Simulation summary

β-NOTa(110) slab (space group P2₁/c), 10.5-Å-thick slab
functional: DFT-r2SCAN
conduction band minimum below the vacuum level: 3.40 eV

O₆ThTiZr(010) slab (space group Cm), 7.8-Å-thick slab
functional: DFT-HSE06
surface energy per unit area: 0.95 J m⁻²

Al₂Ga₂InSb₅ (space group Imm2)
functional: DFT-HSE06
remark: doubtful: it includes the strain energy of another functional's geometry
formation energy: -0.25 eV/atom

OY₄ (space group Pm-3m), neutral vacancy on the Y sublattice (12-fold site), in the yttrium-rich limit, using a cell of 35 atoms
functional: DFT-HSE06
remark: doubtful: it includes the strain energy of another functional's geometry
defect formation enthalpy ΔHf: 0.90 eV

Ca₂HN (space group Fd-3m)
functional: DFT-r2SCAN
formation energy: -0.95 eV/atom

Mn₈Nb₃W (space group P3m1), neutral Mn-on-Nb antisite (next to 12 Mn, 3 Nb and 1 W), 36-atom host supercell
functional: DFT-PBEsol
electronic DOS in a window of about ±0.4 eV centered on the Fermi energy: 1.361 states/eV per atom
degree of spin polarisation around EF: -4.56 %
total magnetization of the cell: 0.479 μ_B
maximum local spin moment: 2.648 μ_B

TaNb2MoS8 (space group Pmm2), neutral Nb interstitial, 24-atom cell, from the pure elements
functional: HSE06+D3(BJ)
remark: doubtful: it includes the strain energy of another functional's geometry
defect formation enthalpy ΔHf: -3.22 eV

Fe₃Mn₂(100) slab (space group C2/m), 11.5-Å-thick slab
functional: MEAM (force field)
surface energy per unit area: 1.86 J m⁻²

Al₄CuTi₂(11-20) slab (space group R3m), 7.0-Å-thick slab
functional: WC
electronic DOS in a window of about ±0.2 eV centered on the Fermi energy: 0.823 states/eV per atom

Al₂As₂Ga₇InSb₈ (space group Pm)
functional: DFT-r2SCAN
mass density: 5.208 g/cm³
⟨dNN⟩: 2.604 Å
a-axis lattice constant: 7.481 Å
lattice parameter b: 4.319 Å
lattice constant c: 17.75 Å
β (conventional cell): 98.03 °

Pt₃S₄Se₄V, substitutional Fe on the Pt site (next to 3 S and 3 Se) in a sheet, 1/9 substitution
functional: DFT-r2SCAN
substitution energy: 0.74 eV

Zr4Zn2In5 (space group P2/m), Hg substituting for Zn, 16.7% Hg
functional: DFT-r2SCAN
electronic DOS in a window of about ±0.4 eV centered on the Fermi energy: 0.424 states/eV per atom

ordered Sr₀.₅Ca₁.₅Ge (space group Pmc2₁)
functional: DFT-HSE06
calculated smallest direct gap: 0.835 eV

Co₆Fe₅Mn (space group C2/m), substitutional Ni on the Co site (next to 6 Fe and 2 Mn), 1/12 substitution
functional: DFT-HSE06
electronic DOS in a window of about ±0.4 eV centered on the Fermi energy: 0.138 states/eV per atom
degree of spin polarisation around EF: 72.80 %
total magnetization of the cell: 58.92 μ_B
maximum local spin moment: 3.690 μ_B

AuSnSrZn₂(100) slab (space group I4mm), 4.4-Å-thick slab
functional: DFT-r2SCAN
surface energy per unit area: 0.81 J m⁻²

Sr2TaO4 (space group I4/mmm), neutral O vacancy (next to 2 Ta), 35-atom cell, from the pure elements
functional: N12
remark: doubtful: it includes the strain energy of another functional's geometry
defect formation enthalpy ΔHf: 5.30 eV

TaNb2WS8 (space group P-6m2), P substituting for S (site 3 of 4), 1 in 32
functional: r2SCAN+D3(BJ)
lattice constant c: 24.49 Å

Al₅InP₄Sb₂ (space group P3m1), neutral Al-on-Sb antisite (next to 1 Al and 3 In), 48-atom cell, μi = μi(pure element)
functional: DFT (LDA)
remark: doubtful: it includes the strain energy of another functional's geometry
defect formation enthalpy ΔHf: 0.40 eV

Sn₃Sr₂Zn₆ (space group P31m), neutral vacancy on the Zn sublattice (8-fold site), 33-atom cell, μi = μi(pure element)
functional: DFT-HSE06
remark: doubtful: it includes the strain energy of another functional's geometry
defect formation enthalpy ΔHf: 1.07 eV

Au₆Hf₂Ru(001) slab (space group C2/m), 18.5-Å-thick slab
functional: r2SCAN+SOC
electronic DOS in a window of about ±0.2 eV centered on the Fermi energy: 0.333 states/eV per atom

AsMgRu (space group P-62m)
functional: DFT-PBEsol
electronic DOS in a window of about ±0.4 eV centered on the Fermi energy: 0.472 states/eV per atom

Br₃ClCs₂Hg(100) slab (space group Immm), 13.6-Å-thick slab
functional: DFT-r2SCAN
E_vac − E_VBM: 5.58 eV

Ge₂LaPtRh, (100) film, ca. 8 Å thick, in the ordered crystal's own setting
functional: DFT-r2SCAN
vacuum work function: 4.06 eV

ordered In₀.₅Ga₀.₅Se (space group Pmma), sheet, layer number N = 1
functional: r2SCAN+D3(BJ)
conduction-band effective mass: 0.18 m₀

Au₅Sn₄(001) slab (space group I4/m), 4.1-Å-thick slab
functional: DFT-HSE06
remark: doubtful: it includes the strain energy of another functional's geometry
surface energy per unit area: 0.62 J m⁻²

Al₁₁Ti₅ (space group Pmm2)
functional: PET-MAD-S 1.6 (machine-learned potential)
formation energy: -0.19 eV/atom

La₂Rh₂Zn, (001) film, slab thickness of about 12 Å, indexed in the ordered cell, Rh atoms nearest the surface replaced with Cu
functional: DFT-HSE06
vacuum work function: 3.45 eV

D03-ordered AlFe₃, neutral interstitial O, 32-atom host supercell
functional: DFT-HSE06
total magnetization of the cell: 64.64 μ_B
maximum local spin moment: 2.959 μ_B

AgIn12Bi6 (space group R-3)
functional: DFT-HSE06
remark: doubtful: it includes the strain energy of another functional's geometry
formation energy: 0.07 eV/atom

CaO₆SrTi₂ (space group I-42m)
functional: DFT-HSE06
calculated energy gap: 3.60 eV

Pt2Ag3 (space group R-3m), (10-11) surface, 9.6 Å film
functional: DFT-HSE06
calculated energy gap: 0.00 eV

SrMo6Se8 (space group R-3), W substituting for Mo, 1 in 12
functional: DFT-HSE06
remark: doubtful: it includes the strain energy of another functional's geometry
substitution energy: 0.41 eV